First-principles data

1. HfNbSe2Te2 (P-6m2, no. 187), at 3 GPa: PBE+D3(BJ) density of states within about 0.2 eV of the Fermi energy 0.734 states/eV per atom